Computed values

formula; space group; system; method; result
Ba2AlNbO6; Fm-3m; -; HSEsol; calculated band gap 4.51 eV
Hf3S4Se2; -; 2D form, in-plane strain: +1.5%, biaxial; PBEsol; ionization potential 6.07 eV
Ti3Pb2S2; R-3m; -; SevenNet-0 (machine-learned potential); volume 20.5 Å³ per atom
SnSr2S4; Ama2, #40; -; HSE06@PBE; calculated band gap 3.56 eV